| Crystal | Case | Method | Remark | Result |
|---|---|---|---|---|
| fluorine-modified silicon (100) (starting surface: clean, p(2×2) asymmetric dimers, amount added: 16.9 atoms/nm²) | recoil ejection of F from the surface, F recoil perpendicular to and away from the surface, outermost site, 1 F–Si surface bond, cell area 1.18 nm², 0 K | HSE06 on r2SCAN geometries | the same calculation in r2SCAN missed its lab check on differences between elements' cohesive energies | frozen-atom removal energy (to take neutral F far away with every atom frozen) 6.50 eV |
| rearranged form of bare monoclinic HfO2(001), then modified (added HCl: 8.5 per nm²) | recoil ejection of HCl from the surface, HCl kicked as a whole along the outward surface normal, no covalent bonds to the surface, Cl outermost, 1.06 nm² cell, 0 K | PBEsol on r2SCAN geometries | not checked against measurements | frozen-atom removal energy (to take neutral HCl far away with every atom frozen) 0.15 eV |
| monolayer MoS2 containing F_S substitutional defects at 2.9 nm⁻² | recoil ejection of Mo from the surface, Mo given momentum along the outward surface normal, 3 Mo-S and 3 Mo-F bonds to the rest of the surface, Δz = 1.51 Å below the highest atom, 1.40 nm² cell, 0 K | RPBE on r2SCAN geometries | not checked against measurements | frozen-atom removal energy (to take neutral Mo far away with every atom frozen) 8.42 eV |